{"compound": "hydroxylated (101) face of α-cristobalite SiO2 with 4.9 OH nm⁻² present as single silanols", "system": "band of the C-H stretch of CH bonded to two C and Mg (5 modes per cell) at the reacting site after the step O-SiMe3* + MgCp2 → O-Mg(C5H5)* + Si(C5H5)Me3 (earlier: SiMe3(NMe2) binds at O-H and loses NMe2 as HNMe2), slab model with a cell area of 1.6 nm²", "method": "DFT-PBEsol", "remark": "such values missed their lab check in r2SCAN+rVV10; the product may have lower forms", "intensity-weighted band center in the harmonic approximation [1/cm]": 3129}